Computed values

Task: estimate the r2SCAN on r2SCAN+rVV10 geometries result for a surface N atom (bonded to 2 H, and to Si of the adsorbate; donating an H bond to N; 3.0 Å above the adsorbate-free surface's top heavy atom) beside reacted SiCl4 (split into Cl3H2NSi (with NH2 from the slab, with no bond to the surface) and Cl (on Al)) on AlN(0001), with NH2 on three in four of the top Al atoms and NH3 on the rest (coverage 1.00 per nm²) (remark: the slab has an unscreened polarization field; other products may be lower).
Answer: N Bader charge (ground state) -1.70 e and Bader charge on core-ionised N, counting the hole's positive charge -1.45 e